Computed values

PBE0-D3(BJ)//ωB97X-D3(BJ) run on gas-phase ion-pair formation e⁻ + Zr(OiPr)3 → Zr(OiPr)2⁺ + OiPr⁻ + e⁻ (remark: not checked against measurements) finished: 0 K thermochemical threshold energy = 8.96 eV
B2GP-PLYP-D3(BJ)//ωB97X-D3(BJ) run on gas-phase dissociative ionization e⁻ + TiF3(NMe2) → TiF2(NMe2) + F⁺ + 2 e⁻ (remark: not checked against measurements) finished: 0 K thermochemical threshold energy = 23.27 eV
PBE0-D3(BJ)//ωB97X-D3(BJ) run on polar dissociation of an isolated SiHF₂Cl molecule to SiHF₂⁺ and Cl⁻ by electron impact (remark: not checked against measurements) finished: 0 K thermochemical threshold energy = 9.88 eV
PBE0-D3(BJ)//ωB97X-D3(BJ) run on gas-phase dissociative electron attachment e⁻ + Hdmap → (CH3)2NCH2CHCH3 + OH⁻, parent molecule: 1-dimethylamino-2-propanol (remark: not checked against measurements) finished: 0 K thermochemical threshold energy = 2.39 eV